Computed values

formula & system & functional & remark & result \\
\hline
monoclinic HfO$_{2}$ (P21/c) & clamped to the polar phase's (011) plane at -1% biaxial strain, in its own lowest orientation & DFT-r2SCAN & not checked against measurements & mean static dielectric constant at fixed strain 21.7; static permittivity normal to the film (at fixed strain, with its long axis at about 45° to the film's normal, its twofold axis in the film's plane and the normal within its acute angle) 17.9; ε$_{∞}$ (mean) 4.54; smallest principal component of the clamped static dielectric tensor 15.6; middle eigenvalue of the static dielectric tensor at fixed strain 22.6; largest eigenvalue of the static dielectric tensor at fixed strain 26.9 \\
Pca2₁ Hf$_{0.5}$Zr$_{0.5}$O$_{2}$ with 12.5% Al on cation sites, compensated by vacancies on 3.12% of O sites & (001) film at 0% biaxial strain, one quasi-random Hf14Zr14Al4O62 cell & DFT-PBEsol & not checked against measurements; the polar phase is strongly distorted; a more distorted form of the stress-free polar phase is lower; linear only in small fields & mean static dielectric constant at fixed strain 51.1; static relative permittivity ε$_{r}$ along the film normal at constant strain 99.3; static dielectric tensor component ε$_{11}$ at fixed strain, with 1 along the long axis a 21.6; static relative permittivity ε$_{r}$ along the b axis at constant strain 32.4; ε$_{33}$^S (static, polar axis c) 99.3 \\
monoclinic HfO$_{2}$ (space group P21/c) with 75% Zr on the cation sublattice, the dopants stacked plane by plane in adjacent cation planes perpendicular to the c axis of the polar phase & stress-free, Zr24Hf8O64 cell & r²SCAN+rVV10 & - & mean static dielectric constant at fixed strain 19.1; smallest principal component of the clamped static dielectric tensor 15.6; middle eigenvalue of the static dielectric tensor at fixed strain 20.0; largest eigenvalue of the static dielectric tensor at fixed strain 21.8 \\
Pca2₁ ZrO$_{2}$ with Al on 12.5% and Ta on 12.5% of the cation sites & stress-free, one quasi-random Zr24Al4Ta4O64 cell & DFT (LDA) & - & mean static dielectric constant at fixed strain 26.3; static dielectric tensor component ε$_{11}$ at fixed strain, with 1 along the long axis a 20.6; static relative permittivity ε$_{r}$ along the b axis at constant strain 28.4; ε$_{33}$^S (static, polar axis c) 29.9 \\
tetragonal polymorph of Hf$_{0.5}$Zr$_{0.5}$O$_{2}$ (P42/nmc) with cerium replacing 6.25% of the host cations & clamped to the polar phase's (001) plane at -1% biaxial strain, in its own lowest orientation, one quasi-random Hf15Zr15Ce2O64 cell & r²SCAN+rVV10 & this method missed its lab check & mean static dielectric constant at fixed strain 50.4; static permittivity normal to the film at fixed strain, with its fourfold axis in the film's plane 68.7; smallest principal component of the clamped static dielectric tensor 19.0; middle eigenvalue of the static dielectric tensor at fixed strain 62.7; largest eigenvalue of the static dielectric tensor at fixed strain 69.5 \\
8-formula-unit BaTiO$_{3}$ perovskite supercell with 6 Sn substituted for Ti & one quasi-random cell, stress-free, space group P4mm, pseudocubic axes a ≤ b ≤ c, single domain at 0 K and fixed strain & DFT (LDA) & the same calculation in r2SCAN+rVV10 missed its lab check & directionally averaged static relative permittivity ε$_{r}$ 25.0; static dielectric tensor component ε$_{aa}$ 26.6; static dielectric constant along b 26.6; static permittivity parallel to the c axis 21.9 \\
Pca2₁ Hf$_{0.5}$Zr$_{0.5}$O$_{2}$ with 12.5% Nd on cation sites, compensated by vacancies on 3.12% of O sites & stress-free, one quasi-random Hf14Zr14Nd4O62 cell & DFT-r2SCAN & - & mean static dielectric constant at fixed strain 25.2; static dielectric tensor component ε$_{11}$ at fixed strain, with 1 along the long axis a 21.6; static relative permittivity ε$_{r}$ along the b axis at constant strain 25.8; ε$_{33}$^S (static, polar axis c) 28.3 \\
ZrO$_{2}$ in the monoclinic P21/c phase with cation-site fractions of 6.25% Gd and 6.25% Sc and a compensating O-site vacancy fraction of 3.12% & stress-free, one quasi-random Zr28Gd2Sc2O62 cell & DFT-HSE06 & - & mean static dielectric constant at fixed strain 19.0; smallest principal component of the clamped static dielectric tensor 16.6; middle eigenvalue of the static dielectric tensor at fixed strain 19.4; largest eigenvalue of the static dielectric tensor at fixed strain 20.9 \\